## Cd5Te4S in P3m1
r2SCAN+rVV10 results
magnetic moment: 0.00 μ_B/atom

## WMo2O6 (tungsten molybdenum oxide) in P2_1/c, (30-2) facet
r2SCAN meta-GGA results
γ_surf: 1.86 J m⁻²

## strontium selenogallate in Cccm
r2SCAN+rVV10 results
atomic volume: 26.5 Å³ per atom

## Cs2Mg3Te4 (cesium magnesium telluride) in Ibam
HSE06 hybrid DFT results
calculated direct gap Eg^dir: 3.40 eV
calculated energy gap including spin-orbit interaction: 3.21 eV

## intermetallic ZrMo7 in P4/mmm
r2SCAN meta-GGA results
bulk modulus K: 241 GPa

## Hf2Ir6B in Fm-3m
linear response in PBEsol results
λ: 0.23

## ZnIn2Te4 in I-4
strained cells' stresses (r2SCAN) results
P-wave modulus (AMSET input): 51 GPa

## V3Si2O8 in Cmce
r2SCAN+U+rVV10 with the gap of HSE06, with independent particles results
extinction coefficient k of the film at 365 nm: 0.05
refractive index n of the film at 365 nm: 1.77